HoRhBi (No. 189) by r²SCAN -> shear modulus μ 44 GPa, Young modulus 117 GPa
LiSrLa₃ZnSb₂O₁₂(1 0 0) slab (No. 4) by r²SCAN -> surface energy per unit area 1.24 J m⁻²
Ge₃Te₄(0001) slab (No. 166) by r2SCAN+rVV10 -> surface energy per unit area 0.19 J m⁻²
La₂CoVO₆ (No. 14) by r²SCAN -> mass density 6.68 g/cc, energy relative to competing phases 37 meV per atom, atomization energy per atom 6.41 eV per atom
Sc₃SiSb (No. 139) by r²SCAN (remark: the magnetic order is undecided) -> maximum atomic magnetic moment μ_max 0.11 Bohr magnetons, net magnetization 0.02 T, abs((N_↑ − N_↓)/(N_↑ + N_↓)) at EF 30 %, energy gain of the FM state over the most stable alternative spin configuration 1 meV per magnetic atom
Ti₄Cd₄InB₆ (No. 156) by PBEsol -> magnetic moment per atom 0.00 μ_B/atom
In₃Hf₆N₄(0001) slab (No. 187) by r²SCAN -> surface energy per unit area 0.78 J m⁻²
Sr3Ca3CuNi4O15 (C2) by r²SCAN -> theoretical VBM–CBM gap 0.51 eV
Li₂SnV₂O₆ (No. 62) by r2SCAN+U -> magnetic moment per atom 0.00 μ_B/atom
Ti₂ON₂ (No. 1) by HSE06 -> theoretical VBM–CBM gap 2.10 eV
NiWO4 (P2/c) by HSE06 -> magnetic moment per atom 0.00 μ_B/atom
Sc₂ZrMoN₄(1 0 1̄) slab (No. 2) by the study of adsorption in the RPA (on RPBE's orbitals and structures) -> RPA site-preference energy of CO (top minus best other site) -0.65 eV
FeCo2 (I4/mmm) by r²SCAN -> mass density 8.55 g/cc, energy relative to competing phases 7 meV per atom, atomization energy per atom 4.85 eV per atom, total density of states (TDOS) at EF 0.62 per eV per atom
AuRh2Te4 (P-1) by r2SCAN+rVV10 -> V/N 23.5 Å3/atom
Cu2HgGeTeSe3 (Cm) by HSE06 -> theoretical VBM–CBM gap 0.46 eV
CaScAl₃O₇ (No. 14) by HSE06 -> V/N 13.5 Å3/atom
MgZnBe₂Te₄ (No. 7) by HSE06 -> theoretical smallest direct gap 2.89 eV
CdZrO₃ (No. 62) by HSE06 -> theoretical VBM–CBM gap 4.16 eV
Mg₄₅Cd₃N₃₂ (No. 146) by r2SCANh -> theoretical band gap including spin-orbit coupling 2.46 eV, mass density 3.15 g/cc, energy relative to competing phases 32 meV per atom
hexagonal PdTe(101̄0) slab by RPA, on RPBE's structures -> E_ads^RPA(OH) 1.11 eV
xenotime-type GdAsO₄ by r²SCAN -> bulk modulus B 135 GPa
ThCr2Si2-type BaRu₂As₂ by r²SCAN -> formation energy per atom -0.81 eV per atom
Ca₂YMoO₅N(1 1 0) slab (No. 36) by r²SCAN -> surface energy per unit area 0.57 J m⁻²
InAlN2 (I-42d) by r2SCAN+rVV10 -> magnetic moment per atom 0.00 μ_B/atom
BaSc15S16 (R-3m), no spin by r²SCAN -> V/N 18.3 Å3/atom
Th7ZrN8H8 (F-43m) by r²SCAN -> shear modulus μ 77 GPa, Young modulus 197 GPa
MgCr₃N₄ (No. 221) by r²SCAN -> formation energy per atom -0.79 eV per atom
MgSiN2 (Pmc21) by r²SCAN -> formation energy per atom -1.30 eV per atom
TaNCl₂ (No. 12) by r²SCAN -> r2SCAN-calculated ε_inf 4.93
Cs₂PtI₆ (No. 225) by r²SCAN -> formation energy per atom -0.97 eV per atom
SrRu2O8 (I-4) by r²SCAN -> bulk modulus B 30 GPa
Sr₂Ru₃O₁₂ (No. 88) by r²SCAN -> mass density 4.17 g/cc, energy relative to competing phases 63 meV per atom, atomization energy per atom 4.79 eV per atom, total density of states (TDOS) at EF 0.37 per eV per atom